HSE06 gives C on Al's site in α-Al2O3 (R-3c) (charge +2, spin 1/2, about C1 symmetry, nucleus: Al with 6 O at 1.86 to 2.02 Å, 2.02 Å from the atom with the most spin) (remark: the isotropic part lacks core polarization) a ²⁷Al Fermi contact coupling A_iso of -10.7 MHz and a ²⁷Al dipolar hyperfine coupling b (A∥ = a_iso + 2b) of 0.92 MHz.

DD-PBE0 on HSE06 geometries predicts that aluminum on the nitrogen site (Al_N) in 2H-aluminum nitride (charge -1, spin 1/2, about Cs symmetry, nucleus: Al with 4 Al at 2.25 to 2.27 Å, part of the defect and with the most spin) (remark: the isotropic part lacks core polarization) has a ²⁷Al Fermi contact coupling A_iso of 7.68 MHz and a ²⁷Al dipolar hyperfine coupling b (A∥ = a_iso + 2b) of 60.4 MHz.